First-principles data

B3LYP-D4/C-PCM gives the aqueous reaction of HF with Si(NHSiH3)(NH2)2–NH2 (a molecular model of silicon nitride) to cleave the Si–N linkage (with 3 extra explicit water molecules and 1 M etchant, via an associative route) (remark: this method missed its lab check; ωB97M-V's Si-N barriers are far below those from measured etch rates) a Gibbs free energy increase at 25 °C between the two points that define the ωB97M-V barrier of 16.0 kJ mol⁻¹.
B3LYP-D4/C-PCM predicts that the reaction of H3O⁺(aq) with the SiBN model cluster SiF3-NHBH2 that hydrolyzes the Si–N bond (with 3 extra explicit water molecules and 1 M etchant, via an associative route) (remark: this method missed its lab check; probably too high, as the hydronium must stay beside the bond; ωB97M-V's Si-N barriers are far below those from measured etch rates) has a Gibbs free energy increase at 25 °C between the two points that define the ωB97M-V barrier of 92.8 kJ mol⁻¹.
B3LYP-D4/C-PCM gives the aqueous cleavage of the Si-O bond of Si(CH3)3-OH (a cluster model of a low-k organosilicate) by OH⁻ (with 3 extra explicit water molecules and 1 M etchant, via an associative route) (remark: this method missed its lab check) a Gibbs free energy increase at 25 °C between the two points that define the ωB97M-V barrier of 88.8 kJ mol⁻¹.
B3LYP-D4/C-PCM gives OH⁻ attack on a MoO2(OH)-OMoO2OH cluster representing MoO3 with Mo–O bond rupture in aqueous medium (microsolvated with 1 extra H2O, 1 mol·L⁻¹ etchant, hydrolysis mechanism) (remark: this method missed its lab check; the metal has fewer neighbors than in many solids, so may react far more easily than its film; the metal may hold too few waters; with so few waters the barrier may be far off; ωB97M-V's barriers on metals are below measured ones; forms with a further bridge, which can be much lower, were left out) a Gibbs free energy increase at 25 °C between the two points that define the ωB97M-V barrier of 32.0 kJ mol⁻¹.
B3LYP-D4/C-PCM predicts that the Ge-H bond cleavage of cluster GeH(SiH3)2-H (SiGe model) by H2O(aq) helped by NH3 (direct mechanism with no adduct intermediate, 3 additional explicit waters, etchant concentration 1 mol/L) (remark: this method missed its lab check; ωB97M-V's barriers for Ge and SiGe are far above those from measured etch rates) has a Gibbs free energy increase at 25 °C between the two points that define the ωB97M-V barrier of 144.5 kJ mol⁻¹.
B3LYP-D4/C-PCM predicts that Si-Si bond breaking in Si(OH)2-Si by OH⁻/N(CH3)4⁺ in water, edge site, ten-atom Si cage with H termination, (100)-face cluster model (1 M pre-complexed etchant, +3 explicit H2O, associative route) (remark: this method missed its lab check) has a Gibbs free energy increase at 25 °C between the two points that define the ωB97M-V barrier of 69.9 kJ mol⁻¹.
B3LYP-D4/C-PCM gives Si–N bond cleavage in the silicon oxynitride cluster model Si(OSiH3)2(NH2)-NHSiH3 by H2F3⁻ in aqueous solution (with 3 extra explicit water molecules and 1 M etchant, via an associative route) (remark: this method missed its lab check; probably overstates the barrier, as another protonated group would leave first; ωB97M-V's Si-N barriers are far below those from measured etch rates) a Gibbs free energy increase at 25 °C between the two points that define the ωB97M-V barrier of 48.5 kJ mol⁻¹.
B3LYP-D4/C-PCM gives Ti–O bond cleavage by HF in the titanium silicate cluster model TiF3-OSi(OH)3 in aqueous solution (plus 3 explicit H2O, etchant conc. 1 M, route beginning with attachment of the incoming group to the metal) (remark: this method missed its lab check; the metal has fewer neighbors than in many solids, so may react far more easily than its film; the metal may hold too few waters; ωB97M-V's barriers on metals are below measured ones; forms with a further bridge, which can be much lower, were left out) a Gibbs free energy increase at 25 °C between the two points that define the ωB97M-V barrier of 31.5 kJ mol⁻¹.
B3LYP-D4/C-PCM predicts that the solution-phase Si-Si bond oxidation of Si(SiH3)(OH)2-SiH3 (Si cluster model, oxidizer: H2SO5, solvent: water) (microsolvated by 3 additional waters, 1 M etchant with its components preassociated, oxidation in a single step) (remark: this method missed its lab check) has a Gibbs free energy increase at 25 °C between the two points that define the ωB97M-V barrier of 91.8 kJ mol⁻¹.
B3LYP-D4/C-PCM gives the aqueous cleavage of the Si-O bond of Si(OH)3-OSi(NH2)3 (a cluster model of silicon oxynitride) by acid hydrolysis with H3O⁺ (3 further explicit waters, etchant at 1 mol/L, associative path) (remark: this method missed its lab check) a Gibbs free energy increase at 25 °C between the two points that define the ωB97M-V barrier of 107.3 kJ mol⁻¹.
B3LYP-D4/C-PCM gives Ge(SiH3)2(OH)-SiH3 + NH4⁺/F⁻ (aqueous Ge–Si cleavage, SiGe cluster model) (1 M pre-complexed etchant, +3 explicit H2O, direct reaction, no adduct formed) (remark: this method missed its lab check; rough, as its top isn't a saddle; ωB97M-V's barriers for Ge and SiGe are far above those from measured etch rates) a Gibbs free energy increase at 25 °C between the two points that define the ωB97M-V barrier of 159.0 kJ mol⁻¹.
B3LYP-D4/C-PCM gives HF2⁻ attack on a Ti(OH)3-OTi(OH)3 cluster representing TiO2 with Ti–O bond rupture in aqueous medium (without additional explicit water molecules, etchant 1 mol L⁻¹, route in which the metal binds the incoming group first) (remark: this method missed its lab check; the metal has fewer neighbors than in many solids, so may react far more easily than its film; the metal may hold too few waters; with so few waters the barrier may be far off; ωB97M-V's barriers on metals are below measured ones; forms with a further bridge, which can be much lower, were left out) a Gibbs free energy increase at 25 °C between the two points that define the ωB97M-V barrier of 54.7 kJ mol⁻¹.
B3LYP-D4/C-PCM gives the Si-N bond-breaking reaction in wet etching of silicon nitride by aqueous F⁻ (cluster model SiF3-N(SiH3)2) (etchant 1 mol dm⁻³, 1 additional explicit solvent water, associative mechanism) (remark: this method missed its lab check; with so few waters the barrier may be far off; ωB97M-V's Si-N barriers are far below those from measured etch rates) a Gibbs free energy increase at 25 °C between the two points that define the ωB97M-V barrier of 78.0 kJ mol⁻¹.
B3LYP-D4/C-PCM predicts that the Si–N bond-breaking reaction between OH⁻ and a cluster mimicking silicon nitride (Si(NH2)3-NH2) under aqueous conditions (etchant 1 mol dm⁻³, 1 additional explicit solvent water, associative mechanism) (remark: this method missed its lab check; with so few waters the barrier may be far off; ωB97M-V's Si-N barriers are far below those from measured etch rates) has a Gibbs free energy increase at 25 °C between the two points that define the ωB97M-V barrier of 75.5 kJ mol⁻¹.
B3LYP-D4/C-PCM gives the SiH2(SiH3)-H cluster (silicon model) with its Si-H bond oxidized by H2O2 and NH3 in aqueous solution (extra explicit H2O: 3, etchant: 1 M and preassociated, oxidation: multistep) (remark: this method missed its lab check) a Gibbs free energy increase at 25 °C between the two points that define the ωB97M-V barrier of 108.1 kJ mol⁻¹.
B3LYP-D4/C-PCM gives neutral Si–N hydrolysis of SiF3-N(SiH3)2 (Si3N4 cluster model) in water (no additional explicit H2O molecules, 1 mol/L etchant, associative route) (remark: this method missed its lab check; ωB97M-V's Si-N barriers are far below those from measured etch rates) a Gibbs free energy increase at 25 °C between the two points that define the ωB97M-V barrier of 119.4 kJ mol⁻¹.
B3LYP-D4/C-PCM predicts that B–O bond scission by F⁻(aq) in the BF2–OSi(OH)3 cluster model of borosilicate glass (with 3 extra explicit water molecules and 1 M etchant, via an associative route) (remark: this method missed its lab check; the vibrations don't confirm a saddle) has a Gibbs free energy increase at 25 °C between the two points that define the ωB97M-V barrier of 90.6 kJ mol⁻¹.
B3LYP-D4/C-PCM gives the aqueous cleavage of the Si-Ge bond of SiH2(GeH3)-GeH3 (a cluster model of SiGe) by HF2⁻ (no further explicit waters, etchant at 1 mol/L, associative path) (remark: this method missed its lab check; with so few waters the barrier may be far off; ωB97M-V's barriers for Ge and SiGe are far above those from measured etch rates) a Gibbs free energy increase at 25 °C between the two points that define the ωB97M-V barrier of 91.1 kJ mol⁻¹.
B3LYP-D4/C-PCM predicts that aqueous Y-O scission with HF as the etching species (Y(OH)F(H2O)-OY(OH)2(H2O) cluster for Y2O3) (plus 3 explicit H2O, etchant conc. 1 M, route beginning with attachment of the incoming group to the metal) (remark: this method missed its lab check; the metal has fewer neighbors than in many solids, so may react far more easily than its film; the metal may hold too few waters; ωB97M-V's barriers on metals are below measured ones; forms with a further bridge, which can be much lower, were left out) has a Gibbs free energy increase at 25 °C between the two points that define the ωB97M-V barrier of 27.1 kJ mol⁻¹.
B3LYP-D4/C-PCM gives the aqueous cleavage of the Si-O bond of Si(OH)3-OSn(OH)3 (a cluster model of a silicate of Sn) by HF (3 further explicit waters, etchant at 1 mol/L, associative path) (remark: this method missed its lab check; the metal has fewer neighbors than in many solids, so may react far more easily than its film; the metal may hold too few waters; forms with a further bridge, which can be much lower, were left out) a Gibbs free energy increase at 25 °C between the two points that define the ωB97M-V barrier of 56.4 kJ mol⁻¹.
B3LYP-D4/C-PCM predicts that the aqueous ScCl2(H2O)-OSc(OH)2(H2O) + F⁻ reaction (Sc–O cleavage, Sc2O3 cluster model) (plus 3 explicit H2O, etchant conc. 1 M, route beginning with attachment of the incoming group to the metal) (remark: this method missed its lab check; another path, with a much lower barrier, may be taken instead; the metal has fewer neighbors than in many solids, so may react far more easily than its film; the metal may hold too few waters; ωB97M-V's barriers on metals are below measured ones; forms with a further bridge, which can be much lower, were left out) has a Gibbs free energy increase at 25 °C between the two points that define the ωB97M-V barrier of 50.7 kJ mol⁻¹.
B3LYP-D4/C-PCM predicts that the aqueous cleavage of the Si-N bond of SiF3-N(SiH3)2 (a cluster model of silicon nitride) by OH⁻ (6 further explicit waters, etchant at 1 mol/L, associative path) (remark: this method missed its lab check; ωB97M-V's Si-N barriers are far below those from measured etch rates) has a Gibbs free energy increase at 25 °C between the two points that define the ωB97M-V barrier of 78.4 kJ mol⁻¹.
B3LYP-D4/C-PCM predicts that the cleavage of the Si–Br bond in the Si(SiH3)3–Br cluster model of halogen-etched silicon by OH⁻ in aqueous solution (direct mechanism with no adduct intermediate, 4 additional explicit waters, etchant concentration 1 mol/L) (remark: this method missed its lab check; rough, as its top isn't a saddle) has a Gibbs free energy increase at 25 °C between the two points that define the ωB97M-V barrier of 36.7 kJ mol⁻¹.
B3LYP-D4/C-PCM predicts that Si-Si back-bond oxidation of edge SiF2-Si on an H-saturated Si10 cluster mimicking a (100) silicon face, by H2O2 and NH3 in water (extra explicit H2O: 3, etchant: 1 M and preassociated, oxidation: multistep) (remark: this method missed its lab check) has a Gibbs free energy increase at 25 °C between the two points that define the ωB97M-V barrier of 41.8 kJ mol⁻¹.
B3LYP-D4/C-PCM predicts that aqueous Ta-O scission with H3PO4 as the etching species (TaO(OH)2-OTaO(OH)2 cluster for Ta2O5) (plus 4 explicit H2O, etchant conc. 1 M, route beginning with attachment of the incoming group to the metal) (remark: this method missed its lab check; the metal has fewer neighbors than in many solids, so may react far more easily than its film; the metal may hold too few waters; ωB97M-V's barriers on metals are below measured ones; forms with a further bridge, which can be much lower, were left out) has a Gibbs free energy increase at 25 °C between the two points that define the ωB97M-V barrier of 62.4 kJ mol⁻¹.
B3LYP-D4/C-PCM predicts that zinc–oxygen bond breaking in Zn(OH)(H2O)2–OZn(OH)(H2O)2 on reaction with HBr in water (cluster model of an oxide of indium, gallium, zinc or tin, for example IGZO or ITO) (3 more waters included explicitly, 1 mol dm⁻³ etchant with its components already associated, metal first takes up the new ligand) (remark: this method missed its lab check; the metal has fewer neighbors than in many solids, so may react far more easily than its film; the metal may hold too few waters; ωB97M-V's barriers on metals are below measured ones; forms with a further bridge, which can be much lower, were left out) has a Gibbs free energy increase at 25 °C between the two points that define the ωB97M-V barrier of 32.5 kJ mol⁻¹.
B3LYP-D4/C-PCM predicts that the aqueous cleavage of the Si-C bond of SiH-CH2 at a corner of the cage Si4(CH2)6, whose other corners bear H (a cluster model of SiC) by acid hydrolysis with H3O⁺ (reactants plus 3 explicit H2O, etchant conc. 1 M, dissociative mechanism) (remark: this method missed its lab check; probably too high, as the hydronium must stay beside the bond) has a Gibbs free energy increase at 25 °C between the two points that define the ωB97M-V barrier of 167.7 kJ mol⁻¹.
B3LYP-D4/C-PCM predicts that the aqueous cleavage of the W-O bond of WO2(OH)-OWO2OH (a cluster model of WO3) by acid hydrolysis with H3O⁺ (3 further explicit waters, etchant at 1 mol/L, hydrolysis) (remark: this method missed its lab check; the metal has fewer neighbors than in many solids, so may react far more easily than its film; the metal may hold too few waters; ωB97M-V's barriers on metals are below measured ones; forms with a further bridge, which can be much lower, were left out) has a Gibbs free energy increase at 25 °C between the two points that define the ωB97M-V barrier of 31.4 kJ mol⁻¹.
B3LYP-D4/C-PCM predicts that acid hydrolysis of the Si-O bond of Si(CF3)(OH)2-OSiH3 by H3O⁺ in water (cluster model of a low-k film or silane monolayer) (with 3 extra explicit water molecules and 1 M etchant, via an associative route) (remark: this method missed its lab check; probably too high, as the hydronium must stay beside the bond) has a Gibbs free energy increase at 25 °C between the two points that define the ωB97M-V barrier of 90.9 kJ mol⁻¹.
B3LYP-D4/C-PCM gives Ge–Ge scission by HF in aqueous media (germanium modeled as the Ge(GeH3)(OH)2–GeH3 cluster) (1 additional explicit water molecule(s), etchant 1 mol/L, direct mechanism without adduct) (remark: this method missed its lab check; ωB97M-V's barriers for Ge and SiGe are far above those from measured etch rates) a Gibbs free energy increase at 25 °C between the two points that define the ωB97M-V barrier of 190.0 kJ mol⁻¹.
B3LYP-D4/C-PCM predicts that the aqueous HF + HCl etch step that breaks the Si-N bond of the SiCN model cluster Si(CH3)3-NHSiH3 (1 M pre-complexed etchant, +3 explicit H2O, direct reaction, no adduct formed) (remark: this method missed its lab check; ωB97M-V's Si-N barriers are far below those from measured etch rates) has a Gibbs free energy increase at 25 °C between the two points that define the ωB97M-V barrier of 52.8 kJ mol⁻¹.
B3LYP-D4/C-PCM predicts that the cleavage of the Si–N bond in the cluster model Si(OSiH3)2(NH2)–NHSiH3 of silicon oxynitride by OH⁻ and N(CH3)4⁺ in water (1 M pre-complexed etchant, +3 explicit H2O, associative route) (remark: this method missed its lab check; probably overstates the barrier, as another protonated group would leave first; ωB97M-V's Si-N barriers are far below those from measured etch rates) has a Gibbs free energy increase at 25 °C between the two points that define the ωB97M-V barrier of 51.8 kJ mol⁻¹.